Calculated properties

DFT (r2SCAN) gives ThRu4B4 (I4_1/acd) a (ρλ)_max (worst transport axis) of 84.2 ×10⁻¹⁶ Ω m².

DFT (r2SCAN) predicts that SrCa2YPt (P4/mmm) has a (ρλ)_max (worst transport axis) of 41.0 ×10⁻¹⁶ Ω m².